Calculated properties

We ran r2SCAN meta-GGA on N1 Sb2 Sc2 Ti2 (No. 139) and found that its 5p-projected electron count per Sb site in the occupied bands is 3.9, its DOS-weighted average of E − EF over occupied Sb 5p states is -3.61 eV, its 2p-projected electron count per N site in the occupied bands is 4.2 and its DOS-weighted average of E − EF over occupied N 2p states is -5.11 eV.

We ran r2SCAN meta-GGA on YSn2 (Cmcm) and found that its 4d-projected electron count per Y site in the occupied bands is 2.2, its DOS-weighted average of E − EF over occupied Y 4d states is -2.02 eV, its 5s-projected electron count per Sn site in the occupied bands is 1.4, its DOS-weighted average of E − EF over occupied Sn 5s states is -7.12 eV, its 5p-projected electron count per Sn site in the occupied bands is 2.7 and its DOS-weighted average of E − EF over occupied Sn 5p states is -2.47 eV.